Calculated properties

PET-OMAD-S (machine-learned potential) gives the (110) surface of tetragonal TaWMo (space group I4mm, no. 107) (11.2 Å film) an E_surf of 3.12 J m-2.

MACE-MPA-0 (machine-learned potential) gives the (101) surface of RuNiSi4 (space group P4/mmm) (9.6 Å film) an E_surf of 1.15 J m-2.

PBEsol predicts that the (0001) surface of LiFe6Ge4 (space group R-3m) (12.8 Å film) has an E_surf of 1.75 J m-2.

r2SCAN gives the (010) surface of o-ZrRuP (5.8 Å film) (remark: doubtful: it includes the strain energy of another functional's geometry) an E_surf of 2.38 J m-2.

LDA predicts that the (100) surface of SnCd2Te3 (space group I4/mmm) (8.8 Å film) (remark: doubtful: it includes the strain energy of another functional's geometry) has an E_surf of 0.40 J m-2.

PBE predicts that the (11-20) surface of rhombohedral Ni2Cu5 (space group R-3m, no. 166) (6.3 Å film) has an E_surf of 1.79 J m-2.

LDA gives the (0001) surface of corundum-type In2O3 (space group R-3c) (9.6 Å film) an E_surf of 1.41 J m-2.

SevenNet-0 (machine-learned potential) predicts that the (101) surface of tetragonal Bi2O2Se (space group I4/mmm, no. 139) (3.7 Å film) has an E_surf of 0.33 J m-2.

PBE predicts that the (001) surface of beta-Ag2Te (7.7 Å film) has an E_surf of 0.06 J m-2.

MACE-MPA-0 (machine-learned potential) predicts that the (100) surface of tetragonal IrPtO4 (space group P-421m, no. 113) (6.9 Å film) has an E_surf of 1.40 J m-2.

LDA predicts that the (010) surface of In2AlP2Sb (space group Imm2) (4.3 Å film) has an E_surf of 0.62 J m-2.

SevenNet-0 (machine-learned potential) predicts that the (010) surface of orthorhombic CdZn2O3 (space group Imm2, no. 44) (5.1 Å film) has an E_surf of 0.81 J m-2.

BLYP gives the (110) surface of bcc Fe (4.0 Å film) an E_surf of 2.00 J m-2. In the lab, Fe (Im-3m) shows a mean surface energy of 1.95 J/m² (in ultra high vacuum or helium).

LDA gives the (010) surface of Ga3AlN2P2 (space group Cm) (8.8 Å film) (remark: doubtful: it includes the strain energy of another functional's geometry) an E_surf of 1.01 J m-2.

r2SCAN gives the (100) surface of RuB2 (space group Pmmn) (5.7 Å film) an E_surf of 2.67 J m-2.

PBEsol gives the (001) surface of B1 HfN (11.2 Å film) an E_surf of 1.74 J m-2.